Simulation summary

[PBE0-D3(BJ)//ωB97X-D3(BJ)] reactant complex (RC) for the ligand-exchange reaction Nb(CH3)3Cl2 + Zn(C2H5)2 → Nb(C2H5)(CH3)3Cl + Zn(C2H5)Cl in the gas phase, spin-zero state (remark: not checked against measurements): H − H(separated reactants) at 298 K = -20.6 kJ/mol
[r2SCAN-D4//ωB97X-D3(BJ)] product complex of the gas-phase ligand exchange Ti(N(CH3)2)2Cl2 + AlCl3 → Ti(N(CH3)2)Cl3 + Al(N(CH3)2)Cl2, spin-zero state (remark: not checked against measurements): H − H(separated reactants) at 298 K = -145.8 kJ/mol